| Formula | Case | Functional | Remark | Thermodynamic threshold (T = 0 K) [eV] |
|---|---|---|---|---|
| the gas-phase dissociative ionization e⁻ + IrO2Br2 → IrOBr2 + O⁺ + 2 e⁻ | - | PBE0-D3(BJ)//ωB97X-D3(BJ) | not checked against measurements | 17.03 |
| ionizing electron–MoBr$_2$(CO)$_4$ collision in the gas phase that yields the MoBr$_2$(CO)$_3$ cation, a neutral CO fragment and 2 free electrons | - | r²SCAN-D4//ωB97X-D3(BJ) | not checked against measurements | 9.44 |
| gas-phase dissociative electron attachment e⁻ + mmp → CH3OCH2C(CH3)2⁻ (as loosely held pieces) + O | parent molecule: 1-methoxy-2-methyl-2-propoxyl radical | r²SCAN-D4//ωB97X-D3(BJ) | not checked against measurements | 3.07 |
| gas-phase dissociative ionization e⁻ + SiF2(NEt2) → SiF2⁺ + NEt2 + 2 e⁻ | - | PBE0-D3(BJ)//ωB97X-D3(BJ) | not checked against measurements | 12.69 |
| ionizing electron–BCl$_3$(OH$_2$) collision in the gas phase that yields the BCl$_3$ cation, a neutral H$_2$O fragment and 2 free electrons | - | ωB97M-V//ωB97X-D3(BJ) | not checked against measurements | 11.65 |
| dissociative ionization of gas-phase CHClBr$_2$ by electron impact to give CHBr$_2$⁺ + Cl + 2e⁻ | - | ωB97M-V//ωB97X-D3(BJ) | - | 11.26 |
| gas-phase electron-impact dissociative ionization GaHBr$_2$ + e⁻ → Br⁺ + GaHBr + 2e⁻ | - | r²SCAN-D4//ωB97X-D3(BJ) | not checked against measurements | 15.52 |
| gas-phase dissociative ionization e⁻ + BH2(iPr) → BH2 + iPr⁺ + 2 e⁻ | - | ωB97M-V//ωB97X-D3(BJ) | not checked against measurements | 11.46 |
| the gas-phase dissociative ionization e⁻ + GeH2Et2 → GeH2Et + C2H5⁺ + 2 e⁻ | - | CCSD(T)//ωB97X-D3(BJ) | not checked against measurements | 11.33 |
| the gas-phase dissociative electron attachment e⁻ + Mo(SiH3)F5 → MoF5 + SiH3⁻ | - | ωB97M-V//ωB97X-D3(BJ) | not checked against measurements | -0.47 |
| H-loss channel forming PCl⁻ in DEA to gaseous PHCl | - | r²SCAN-D4//ωB97X-D3(BJ) | not checked against measurements | 1.93 |
| gas-phase dissociative electron attachment e⁻ + TaCl2(OMe) → TaCl2⁻ + OCH3 | - | B2GP-PLYP-D3(BJ)//ωB97X-D3(BJ) | not checked against measurements; a ground state's spin is unsure | 3.62 |